Simulation summary

a mean-field microkinetic model on optB88-vdW//rev-vdW-DF2 (worse than guessing on published processes) run on thermal ALD of Ru on Ru(10-15) from Ru(acac)3, then HCOOH, doses: 10 Pa for 2 s then 100 Pa for 10 s, with 5 s purges, acac: acetylacetonate (remark: this model missed its lab check; every site acts as a step edge in the model; the precursor already loosens a ligand as it lands; the model has no sink for the precursor's carbon, so any that stays limits growth; self-limited growth) finished: net Ru deposition per ALD cycle at 300 °C = 2.7 atoms/nm²